LiMn2P3O10 (space group P21/m)
functional: r2SCAN+U
ρ: 3.35 g/cm^3
decomposition energy (negative if stable): -4 meV/atom

4H-zinc sulfide (space group P6_3mc)
functional: r2SCAN with independent particles and HSE06's gap, at 589 nm
birefringence at 589 nm (if below the direct band gap): 0.010
refractive index at 589 nm (for photon energies below the direct gap): 2.37

Zr2GeAs3 (space group P-4m2)
functional: r2SCAN meta-GGA
logarithmic average phonon frequency ω_log in r2SCAN: 15.3 meV
clean-limit London penetration depth (r2SCAN): 62 nm
ξ_clean (r²SCAN): 483 nm
spread of SC gap Δ(k) over the FS, r2SCAN: 36 %
electron–phonon coupling constant times mean square phonon energy in r2SCAN: 179 meV²

huntite-type neodymium gallium borate
functional: HSE06 hybrid DFT
remark: 4f levels left out
calculated VBM–CBM gap: 6.64 eV